{"compound": "CdZn2O3", "space_group": "P3m1", "method": "HSE06", "theoretical lowest direct bandgap [eV]": 1.594}
{"compound": "titanium sulfide (Ti2S)", "space_group": "P6_3/mmc", "method": "SCAN", "density of electronic states g(E) within roughly 0.2 eV on either side of the Fermi level [states/eV per atom]": 0.671}
{"compound": "In3Al3P5As", "space_group": "Cm", "method": "PBEsol+D3", "effective mass of electrons [mₑ]": 0.26}
{"compound": "SrFeRhP2", "space_group": "I-4m2", "method": "HSE06", "density of electronic states g(E) within roughly 0.2 eV on either side of the Fermi level [states/eV per atom]": 0.257, "GH [GPa]": 59.30, "E_VRH [GPa]": 148.6, "elastic stiffness coefficient c11 [GPa]": 245.2, "elastic stiffness coefficient c12 [GPa]": 69.65, "elastic stiffness coefficient c13 [GPa]": 56.21}
{"compound": "α′-Ag3In", "system": "[110], [001] shear strain component = +3.6%", "method": "HSE06", "density of electronic states g(E) within roughly 0.2 eV on either side of the Fermi level [states/eV per atom]": 0.245, "⟨vF⟩ [10⁵ m/s]": 14.14, "σ_shear [GPa]": 1.823}
{"compound": "stannite Cu2MnSnS4", "space_group": "I-42m", "system": "+1% biaxial strain in the (110) plane", "method": "r2SCAN", "lowest ω_opt(Γ) (< 0 if imaginary) [cm-1]": 72.14}
{"compound": "potassium cadmium aluminum sulfide (KCd2AlS4)", "space_group": "I-42m", "method": "r²SCAN+rVV10+SOC", "ΔHf [eV/atom]": -1.2}
{"compound": "BAl3P3Sb", "space_group": "P3m1", "method": "PBEsol", "elastic stiffness coefficient c33 [GPa]": 195.4, "elastic stiffness coefficient c44 [GPa]": 31.12, "Hill-averaged Poisson ratio": 0.334, "calculated Vickers hardness (empirical relation) [GPa]": 4.444, "longitudinal sound speed in the polycrystalline material [km s⁻¹]": 6.098, "vt (polycrystal) [km s⁻¹]": 3.042}